Compound; Symmetry; Theory; Result
ScMo2AlIn3; Cm; PET-OMat-S (machine-learned potential); volume 19.5 Å³ per atom
InGaAlSe3; Cm; HSE06+D3(BJ); calculated band gap 2.20 eV
MgTi2B6; P6/mmm; DFT-r2SCAN; "density of states within about 0.2 eV of the Fermi level 0.195 states/eV per atom; shear modulus (Hill average) 221.0 GPa; Young's modulus (Hill average) 497.7 GPa; elastic constant C11 599.5 GPa; elastic constant C12 68.69 GPa; elastic constant C13 66.01 GPa"
YIn3N4; Pm-3m; DFT-r2SCAN; "density 7.668 g/cm³; mean distance to the nearest neighbour 2.366 Å; lattice constant a 4.732 Å; mean distance from the Y site to its 6 nearest neighbours 2.366 Å"